Within HSE06 hybrid DFT, TaNi2Al3 (P4/mmm) is found to have a DOS within ~0.4 eV of EF of 0.291 states/eV per atom.
TiTa2WN4 (P3m1) was studied in r2SCAN+SOC, where its DOS within ~0.4 eV of EF equals 0.239 states/eV per atom.
As substituting for Ti (site 2 of 2) in D024 TiPd3 (P63/mmc) (1 in 12) was studied in r2SCAN meta-GGA, where its DOS within ~0.4 eV of EF equals 0.387 states/eV per atom.
Al substituting for Zn in Zr3Pt2PdZn3 (P31m) (1 in 9) was studied in HSE03, where its DOS within ~0.4 eV of EF equals 0.527 states/eV per atom.
Within HSE06 hybrid DFT, neutral antisite scandium on the gold sublattice (Sc_Au) in Sc4AuZnGa2 (R-3m) (supercell of 32 atoms) is found to have a DOS within ~0.4 eV of EF of 0.611 states/eV per atom.
Within HSE06 hybrid DFT, silicon substituting for gallium (Si_Ga) in YCu3Ga2 (P6_3/mmc) (1 out of 12) is found to have a DOS within ~0.4 eV of EF of 0.352 states/eV per atom.
Within rev-vdW-DF2, a neutral Se vacancy (site 1 of 5) in NbW3Se5Te3 (Cm) (24-atom cell) is found to have a DOS within ~0.4 eV of EF of 0.325 states/eV per atom.
Within SG4, Y2Fe2CSi2 (C2/m) is found to have a DOS within ~0.4 eV of EF of 0.490 states/eV per atom.